Simulation summary

When a Ga atom (bonded to 5 O; to 4 O without the defect; 3.09 Å from the defect) at an O vacancy holding one H (charge -1; as H on metal; the missing O was bonded to 3 Ga; nearest metals Ga at 2.1 Å, Ga at 2.2 Å, Ga at 2.3 Å, Ga at 3.1 Å and Ga at 3.7 Å) in a-InGaO (In:Ga = 1:5) is calculated with HSE06 on r²SCAN geometries (remark: such values missed their lab check; a learned potential made the glass; metals trap two of the electrons, and in HSE06 such forms are almost never as stable as charge +1; includes a lasting rearrangement of the glass), the quadrupole coupling C_Q of ⁷¹Ga is 9.8 MHz. When an O atom (bonded to 2 In, 1 Ga and 1 Zn; 3.89 Å from the defect) at interstitial H (charge +1; as a hydroxyl; nearest metals Ga at 2.4 Å, In at 2.6 Å, In at 2.7 Å, In at 2.9 Å and In at 3.0 Å) in amorphous InGaZnO_x (In/Ga/Zn molar ratio 1/2/1) is calculated with r²SCAN (remark: not checked against measurements; a learned potential made the glass; without the cell's charged background, about 0.2 eV higher per unit of positive charge; with the core hole its sign may differ), the initial-state O 1s binding-energy shift (relative to its element's mean in the defect-free film) is -0.27 eV and the initial-state O 1s binding-energy shift (relative to the same atom without the defect) is -0.01 eV. When MoSi2 (molybdenum disilicide) (I4/mmm, tetragonal) (C11b structure, under a constant hydrostatic pressure of 8 GPa, in tension along [001], other stresses relaxed, stress and strain counted from the hydrostatic state) is calculated with RPBE, the true tensile stress (at 1% tensile strain) is 4.88 GPa, the true tensile stress (at 2.5% tensile strain) is 11.5 GPa, the true tensile stress (at 5% tensile strain) is 20.5 GPa, the true tensile stress (at 7.5% tensile strain) is 27.3 GPa and the true tensile stress (at 10% tensile strain) is 32.3 GPa. We ran HSE on the germanium-boron pair (Ge_Si–B_Si) in quartz (silica) (P3_221, trigonal) (charge 0, spin 1/2, about C1 symmetry, nucleus: Si with 4 O at 1.61 Å, 4.26 Å from the atom with the most spin) and found that its net spin on the atom (in its Voronoi cell) is 0.000 electrons. When the product complex of the gas-phase ligand exchange Mo(N(CH3)2)4 + SiH2Cl2 → Mo(N(CH3)2)3Cl + SiH2ClN(CH3)2 (singlet) is calculated with PW6B95-D3(BJ)//ωB97X-D3(BJ) (remark: not checked against measurements), the enthalpy at 298 K relative to the separated reactants is -84.0 kJ/mol. When a free-standing 0.72 nm thick (100) film of Cu (Fm-3m) (4 atomic layers, with 7.8 H atoms/nm² adsorbed in an ordered layer on the top face, 300 K, current along [001]) is calculated with r²SCAN (remark: not checked against measurements), the ballistic conductance per width is 5.85 G₀/nm, the ballistic conductance per cross-sectional area is 0.633 ×10¹⁵ S/m², the ratio to the bulk's ballistic conductance per area is 0.572, the ratio to the bulk's conductivity (at the same constant relaxation time) is 0.364 and the ratio to the clean film's ballistic conductance (along the same crystal direction) is 0.565. We ran ωB97M-V//ωB97X-D3(BJ) on dissociative electron attachment to gas-phase ZnF(NH2) yielding Zn(NH2)⁻ + F (remark: not checked against measurements) and found that its thermochemical threshold energy at 0 K is 4.19 eV. When the aqueous-phase H2O2 oxidation of the Si(OH)3-SiH3 cluster model of Si at its Si-Si bond (6 further explicit waters, etchant at 1 mol/L, multistep oxidation) is calculated with PBE0-D3(BJ)/SMD//B3LYP-D4 (remark: this method missed its lab check), the Gibbs energy barrier at 25 °C (largest rise from the reactants or any minimum reached first) is 80.5 kJ/mol and the log10 of the Eyring rate per bond in s⁻¹ (25 °C, 1 mol/L of etchant) is -1.3. When (benzene)(1,3-cyclohexadiene)ruthenium adsorbed on amorphous Si2N2O with 1.7 NH2, 3.4 OH and 3.4 NH per nm² (coverage 0.85 per nm², intact) is calculated with r²SCAN+rVV10 (remark: not checked against measurements; one small patch, and a learned potential made the glass; the surface is metastable, as it has a lower form), the adsorption energy (negative if bound) is -0.90 eV. We ran r²SCAN on F on O's site in amorphous In-Ga-Zn oxide (In:Ga:Zn = 1:3:6) (charge +1, as a fluoride ion, with F bonded to Ga at 1.93 Å, Zn at 2.09 Å, Zn at 2.29 Å) (remark: a learned potential made the glass) and found that its highest harmonic wavenumber of the defect's atoms, with the host held is 392 cm-1 and its Bader charge of that F is -0.80 e. We ran optB88-vdW//rev-vdW-DF2 on the reaction Ru(acac)3(g) + 3/4 (CH3)3CNH2(g) → Ru(s) + 57/8 C2H4(g) + 3 CO2(g) + 3/4 HCN(g) (acac: acetylacetonate) (remark: this method missed its lab check, putting depositions too far uphill) and found that its electronic reaction energy is 6.07 eV, its reaction free energy with each gas at 1 bar (200 °C) is -1.45 eV, its reaction free energy with each gas at 1 bar (300 °C) is -2.86 eV and its reaction free energy with each gas at 1 bar (400 °C) is -4.26 eV. We ran LAK + Boltzmann transport with a constant mean free path on La7Ni3 intermetallic (P6_3mc, hexagonal) (r2SCAN structure) (remark: the same calculation in r2SCAN missed its lab check) and found that its ordinary weak-field Hall coefficient at 295 K (negative if electron-like) (field along a) is 3.43 ×10⁻¹⁰ m³/C, its ordinary weak-field Hall coefficient at 295 K (negative if electron-like) (field along c) is -8.51 ×10⁻¹⁰ m³/C and its ordinary weak-field Hall coefficient at 295 K (negative if electron-like) (averaged over directions) is -0.551 ×10⁻¹⁰ m³/C. We ran r²SCAN on an O atom (bonded to 2 In and 2 Zn; to 2 In and 3 Zn without the defect; 3.38 Å from the defect) at an O vacancy (charge +2; the missing O was bonded to 1 In and 3 Zn; nearest metals Zn at 2.0 Å, Zn at 2.2 Å, Zn at 2.5 Å, In at 2.6 Å and Zn at 3.4 Å) in a-InZnO (In:Zn = 1:1) (remark: not checked against measurements; a learned potential made the glass; without the cell's charged background, about 0.2 eV higher per unit of positive charge; with the core hole its sign may differ) and found that its initial-state O 1s binding-energy shift (relative to its element's mean in the defect-free film) is 0.43 eV and its initial-state O 1s binding-energy shift (relative to the same atom without the defect) is 0.45 eV. We ran ωB97M(2)//PBE0-D3(BJ) on the gas-phase reaction TaCl5(AsH3) → TaCl5 + AsH3 (remark: not checked against measurements) and found that its bond dissociation enthalpy at 298 K is 51.9 kJ/mol. We ran CCSD(T)//ωB97X-D3(BJ) on the gas-phase dissociative electron attachment e⁻ + SiH2(OtBu) → SiH(OtBu)⁻ + H (remark: not checked against measurements) and found that its thermochemical threshold energy at 0 K is 1.96 eV. We ran transition-state theory on CCSD(T)//PBE0-D3(BJ) on the gas-phase reaction Ag(NEtMe) → Ag(NHMe) + C2H4 (remark: not checked against measurements) and found that its log10 of the high-pressure rate constant in s⁻¹ (200 °C) is -9.6, its log10 of the high-pressure rate constant in s⁻¹ (300 °C) is -5.6 and its log10 of the high-pressure rate constant in s⁻¹ (400 °C) is -2.8. We ran r²SCAN+rVV10 on diffusion of the Al self-interstitial along the coincidence interface of Al-terminated θ-CuAl2(001) with two sheets of graphene (matched at 3:20 surface cells, rotated by 15°, graphene strained by 3.5% and -0.4%) (remark: the same calculation in r2SCAN missed its lab check; an idealized interface) and found that its migration barrier (along [010]) is 0.32 eV and its migration barrier (along [-100]) is 0.32 eV. When gaseous SiMeBr (name: bromo(methyl)silicon) is calculated with ωB97X-D3(BJ), the zero-point energy is 1.005 eV, the lowest harmonic wavenumber is 91 cm-1 and the highest harmonic wavenumber is 3141 cm-1. We ran PBEsol on HSE06 geometries on substitutional arsenic on the oxygen site (As_O) in monoclinic hafnium oxide (charge 0, spin 1/2, on the O site with 3 Hf at a mean 2.08 Å, about C1 symmetry, nucleus: O with 3 Hf at 2.02 to 2.27 Å, 2.64 Å from the atom with the most spin) (remark: this charge is never the stable one) and found that its isotropic ¹⁷O hyperfine coupling a is -15.0 MHz, its axial ¹⁷O hyperfine coupling b (A∥ = a + 2b) is -11.3 MHz, its quadrupole coupling eQVzz/h of ¹⁷O is 0.42 MHz and its net spin on the atom (in its Voronoi cell) is 0.076 electrons. We ran PBEsol + Boltzmann transport with electron-phonon scattering on ε-zirconium dihydride (remark: the same calculation in r2SCAN missed its lab check) and found that its phonon-limited resistivity at 295 K (along a) is 13.0 μΩ cm, its phonon-limited resistivity at 295 K (along c) is 12.3 μΩ cm, its phonon-limited resistivity at 295 K (from the conductivity's mean over directions) is 12.8 μΩ cm and its electron mean free path at 295 K, as ρλ over the phonon-limited resistivity is 15.0 nm. We ran RPBE ΔSCF on r²SCAN+rVV10 geometries on a C atom (bonded to 3 H and O; C-O 1.42 Å; one of 3 alike) of intact adsorbed Ti(OMe)4 on pristine RuAl(110) (coverage 1.00 per nm²) (remark: not checked against measurements) and found that its core-level C 1s binding-energy shift (relative to C bonded to 3 H and O in gaseous Ti(OMe)4, after adding the adsorbate-free surface's work function) is -1.39 eV. When the gas-phase dissociative electron attachment e⁻ + SnH2(CF3) → SnH2 + CF3⁻ is calculated with r²SCAN-D4//ωB97X-D3(BJ) (remark: not checked against measurements), the thermochemical threshold energy at 0 K is 0.14 eV. When gaseous SiH2(nBu) (name: butyldihydridosilicon) is calculated with B2GP-PLYP-D3(BJ)//ωB97X-D3(BJ) (remark: not checked against measurements), the vertical ionization energy is 7.83 eV, the adiabatic ionization energy is 6.63 eV, the vertical electron affinity is 0.50 eV and the anion vertical detachment energy is 1.60 eV. We ran r²SCAN on substitutional boron on the hafnium site (B_Hf) in ordered Hf0.5Zr0.5O2 (Cmmm, orthorhombic) (remark: this charge state isn't settled) and found that its Bader charge of the B atom (defect charge +3) is 2.42 e, its Bader charge of the B atom (defect charge +2) is 2.42 e and its Bader charge of the B atom (defect charge -1) is 2.42 e.